First-principles data

clean RuAl(110) surface, Ru atom (bonded to 6 C, and to 2 Ru and 2 Al of the surface) of intact adsorbed RuCp2, θ = 1.00 nm⁻² | PBEsol ΔSCF on r2SCAN+rVV10 geometries (remark: not checked against measurements; partly dissociated, with a bond stretched by over 18%; at best metastable, as a reacted form is lower; less sure for a transition metal in a compound) | core-level Ru 3d5/2 binding-energy shift (relative to Ru bonded to 10 C in gaseous RuCp2, after adding the adsorbate-free surface's work function): -1.27 eV